Q: What does DFT-PBEsol give for rock-salt silver bromide ((111) plane strained biaxially by +1%)?
A: The lowest optical phonon at the zone centre (negative if imaginary) is 81.85 cm⁻¹.